Compound; Space group; Functional; Total magnetic moment per atom [Bohr magnetons per atom]
trigonal Mn3Li5N6; No. 157; r²SCAN; 0.57